At the r2SCAN with HSE06 band edges level, Mo in an interstitial position (Mo$_\text{i}$) in ZnSe (remark: a lower state may be missing) shows a ZPL position for hole capture by a center of charge +1 of 1.31 eV, a reorganisation energy λ for hole capture by a centre of charge +1 of 0.30 eV, a mean phonon energy ħω for hole capture at q = +1 of 23 meV, a lower-bound estimate of the Huang–Rhys parameter S for hole trapping in charge state +1 of 13.0, a classical hole capture barrier (q = +1) of 0.86 eV and a free-to-bound emission linewidth at 300 K (hole capture in charge state +1) of 0.30 eV.
At the HSE level, Sn substituting for C (Sn$_\text{C}$) in 3C-SiC shows an E$_{ZPL}$ (electron capture, initial charge +1) of 1.30 eV, a Franck–Condon shift for electron capture at charge +1 of 0.39 eV, an average phonon energy for electron capture in charge state +1 of 81 meV, a lower-bound estimate of the Huang–Rhys parameter S for electron trapping in charge state +1 of 4.8, a classical electron capture barrier for charge state +1 of 0.53 eV and a vertical emission energy for radiative electron capture by the +1 state of 0.91 eV.
At the DD-RSH-CAM level, Ca substituting for Al (Ca$_\text{Al}$) in ordered In$_{0.125}$Al$_{0.875}$N (Cm, No. 8) (ordered alloy, Wyckoff position 2a, coordinated by 4 N at an average distance of 1.91 Å) (remark: this method missed its lab check on levels) shows an E$_{ZPL}$ (electron capture, initial charge 0) of 3.78 eV, a Franck–Condon shift for electron capture at charge 0 of 0.76 eV, an average phonon energy for electron capture in charge state 0 of 68 meV, a lower-bound estimate of the Huang–Rhys parameter S for electron trapping in charge state 0 of 11.1, a classical electron capture barrier for charge state 0 of 3.00 eV and a vertical emission energy for radiative electron capture by the 0 state of 3.02 eV.
At the DD-RSH-CAM level, Cr in an interstitial position (Cr$_\text{i}$) in ordered PbZr$_{0.5}$Ti$_{0.5}$O$_{3}$ (R3m, No. 160) (remark: a lower state may be missing; this method missed its lab check on levels) shows a ZPL position for hole capture by a center of charge +2 of 2.25 eV, a reorganisation energy λ for hole capture by a centre of charge +2 of 0.72 eV, a mean phonon energy ħω for hole capture at q = +2 of 59 meV, a classical hole capture barrier (q = +2) of 0.82 eV, a peak emission energy E$_{em}$ for hole capture at charge +2 (if radiative) of 1.54 eV and a free-to-bound emission linewidth at 300 K (hole capture in charge state +2) of 0.54 eV.